Formula; Symmetry; System; Theory; Result
Ni16P6Ru4Ti3; R3m; -; r²SCAN; net spin moment 0.00 μ_B/atom
CaGaSn; P6_3/mmc; -; r2SCAN, from the optical spectrum; plasma frequency ωp of the free electrons 1.70 eV
AsGe2P; Pnma; -; r2SCAN+D4; net spin moment 0.00 μ_B/atom
As2Ca3H4Zn2; R-3m; -; r²SCAN; cell volume per atom 17.0 Å³ per atom
BeLaSi3Th; Fmmm; -; r²SCAN; "unscreened plasma frequency ωp from the r²SCAN functional 3.89 eV; line resistivity at 8 nm linewidth and 300 K (square cross-section, r2SCAN) 39.9 μΩ·cm; ρph(77 K) from Ziman's formula with r2SCAN 3.50 μΩ·cm; phonon-limited temperature coefficient of resistivity α (300 K) 0.40 % per K; Drude relaxation time at 300 K (r2SCAN) 10.8 fs; r2SCAN electrical resistivity anisotropy ratio (max/min) 1.78"
Cu2KS4V; Ama2; -; r2SCAN+rVV10; calculated electronic band gap 1.23 eV
Br3Ca2InS2; C2/m; -; HSE06; calculated electronic band gap 2.78 eV
Cd2LaLu; Fm-3m; -; r²SCAN; "ρ 8.12 g cm⁻³; signed distance to the hull of all other phases (positive above) 23 meV per atom; cohesive energy 2.93 eV per atom; D(EF) 0.92 per eV per atom"
Ag2Ba3Te4; Cm; -; r2SCAN+rVV10; net spin moment 0.00 μ_B/atom
TbAlGeTe; P3m1; temperature: 300, doping: 20; scattering in proportion to the density of states in PBEsol with spin-orbit coupling; "S (n-type, 10²⁰ cm⁻³, 300 K, τ ∝ 1/DOS) -3 uV/K; S (p = 10²⁰ cm⁻³, T = 300 K, τ⁻¹ ∝ DOS) 39 uV/K"
BiCs2H; Cmcm; -; r²SCAN; "ρ 3.86 g cm⁻³; signed distance to the hull of all other phases (positive above) 4 meV per atom"
N3NbO2Ti2; Cmc2_1; -; DD-r2SCANH with spin-orbit coupling; calculated electronic band gap 1.77 eV
Cl6I2Sn; P-1; -; r2SCAN+rVV10; "ρ 3.53 g cm⁻³; signed distance to the hull of all other phases (positive above) 43 meV per atom; cohesive energy 2.28 eV per atom"
Ag3ClK2; P321; -; vdW-DF3-opt2; "ρ 3.94 g cm⁻³; signed distance to the hull of all other phases (positive above) 99 meV per atom; D(EF) 0.25 per eV per atom"
LiAlSiS4; I-4; -; HSE06; calculated electronic band gap 4.51 eV
LuI2Br; C2/m; -; r2SCAN+rVV10; formation enthalpy -1.70 eV per atom
Pr5Pt7Sr2; Cmcm; -; r2SCAN+rVV10; cell volume per atom 24.6 Å³ per atom
Ba2Bi2Pt; Imm2; -; r²SCAN; formation enthalpy -0.91 eV per atom
LiNSn; P6_3mc; -; r²SCAN; formation enthalpy -0.24 eV per atom
Li4TaB4; P-3m1; -; r²SCAN; resistivity ρ at 300 K 12.2 μΩ·cm
BeMgS4; P2_1/c; -; LDA; "absorption length at 30.4 nm (TDDFT) 298.7 nm; absorption length at 58.4 nm (TDDFT) 15.5 nm; TD-DFT reflectivity R at λ = 30.4 nm 0.29 %; TD-DFT reflectivity R at λ = 58.4 nm 15.1 %; optical penetration depth at 30.4 nm divided by that at 58.4 nm 19.3"
HfPaTc2; Fm-3m; -; PET-OMat, Reuss's bound at 300 K (on a structure that the potential relaxed and DFT didn't); Reuss bulk modulus at 300 K from a machine-learning interatomic potential 166 GPa
NaNb3O4; P-4m2; -; r2SCAN, from the Fermi surface; mean plasma energy ħω_p 2.56 eV
As3Nb5Se11Zr; Cm; -; a learned potential, on a structure that the potential relaxed and DFT didn't; "volume of the MLFF-optimized structure without DFT optimization 18.99 Å³ per atom; energy of formation ΔEf from a machine-learned interatomic potential at the geometry optimized with that potential rather than DFT -0.885 eV per atom; ML-potential decomposition energy (negative if stable, structure relaxed by the potential and not by DFT) 51 meV per atom"